First-principles data

optB86b-vdW predicts that the (100) face of PdNb2 (Fmmm, no. 69) (9.0 Å thick film) has a D(E) averaged from about 0.2 eV below to about 0.2 eV above E_F of 1.178 states/eV per atom. LDA gives an ultrathin sheet of ordered Hf0.5Zr0.5STe (C2/m, no. 12) (2L) a D(E) averaged from about 0.2 eV below to about 0.2 eV above E_F of 0.147 states/eV per atom. HSE gives the (100) face of Co2CaSi2N (I4/mmm, no. 139) (5.5 Å thick film) a D(E) averaged from about 0.2 eV below to about 0.2 eV above E_F of 0.294 states/eV per atom. HSE predicts that a film, in (110) orientation, of Cu4Ni (film thickness ~8 Å, {210}-oriented with respect to the parent cubic axes, Co in place of the outermost Cu) has a D(E) averaged from about 0.2 eV below to about 0.2 eV above E_F of 0.264 states/eV per atom, a spin polarisation of the electronic states near the Fermi level of -34.49 % and a highest spin magnetic moment among all atomic sites of 2.439 Bohr magnetons.